ordered ScIn0.5Ga0.5S3 (P-3m1, #164)
functional: GGA-PBE
volume: 22.8 Å³/atom

FeCsS2 (Immm, #71), +3% biaxial strain in (001), no Poisson relaxation
functional: GGA-PBE
net moment: 0.00 μB/atom